Simulation summary

| crystal | symmetry | case | theory | remark | result | experiment |
|---|---|---|---|---|---|---|
| monoclinic TiSiP2I2 | Pm, No. 6 | P = 0.5 GPa | r2SCAN+D3(BJ) | - | longest center-to-vertex distance in the Ti coordination polyhedron 2.915 Å; volume change -2.854 % | - |
| trigonal Nb2HfC2Si | P3m1, No. 156 | - | MACE-MPA-0 (machine-learned potential) | - | atomic volume 13.7 Å³/atom | - |
| orthorhombic MnCd3Te4 | Pmm2, No. 25 | - | DFT (PBEsol) | - | hole conductivity effective mass (directional harmonic mean) 0.239 m0; maximum atom-resolved spin moment 4.098 Bohr magnetons | - |
| monoclinic GeSi2 | Cm, No. 8 | under uniaxial strain of +2% in the [100] direction | HSE06@PBE | doubtful: the step to a band edge, which was taken from another method's bands, may not hold here | calculated direct band gap 0.941 eV | - |
| rhombohedral Al3Co4Si | R3, No. 146 | under biaxial strain of -0.8% in the (0001) plane | DFT (PBE) | - | mean density of states in a window of roughly ±0.2 eV centred on EF 0.771 states/eV per atom; degree of spin polarisation around EF 2.35 %; maximum atom-resolved spin moment 0.436 Bohr magnetons; E_strain 1.711 meV atom⁻¹; average in-plane normal stress (+ tensile, − compressive) -2.688 GPa | - |
| rhombohedral Al3InP2As2 | R3m, No. 160 | P = 4 GPa | DFT (PBEsol) | - | volume change -4.752 % | - |
| rutile niobium dioxide | - | P = 4 GPa | DFT (PBEsol) | - | a-axis lattice constant 4.902 Å; lattice parameter c 2.867 Å; mass per unit volume 6.021 g/cm^3; average nearest-neighbour interatomic distance 1.999 Å; ⟨dNN⟩ (Nb site, 6-fold coordination) 2.034 Å | NbO2 (rutile type, P42/mnm) at ambient pressure: a = 4.84, c = 2.99 Å (powder), density = 5.9 g/cm³ |
| orthorhombic WTiSi4 | Amm2, No. 38 | under uniaxial strain of -1.2% in the [001] direction | DFT (PBEsol) | - | mean density of states in a window of roughly ±0.2 eV centred on EF 0.513 states/eV per atom; E_strain 1.321 meV atom⁻¹; uniaxial stress (+ tensile, − compressive) -2.796 GPa | - |
| trigonal ordered Cd0.5Zn0.5Te | P3m1, No. 156 | - | DFT (PBE) | - | atomic volume 32.8 Å³/atom | - |
| hexagonal sodium arsenide (Na3As) | P6_3/mmc, No. 194 | - | SevenNet-l3i5 (machine-learned potential) | - | lowest ω_opt(Γ) (< 0 if imaginary) 58.12 cm^-1 | - |
| rhombohedral ordered In0.5Al1.5O3 | R3, No. 146 | - | PBE+D3(BJ) | - | calculated band gap 3.73 eV | - |
| rhombohedral Co7Mo3Nb3 | R3m, No. 160 | - | DFT (PBEsol) | - | mean density of states in a window of roughly ±0.4 eV centred on EF 1.161 states/eV per atom | - |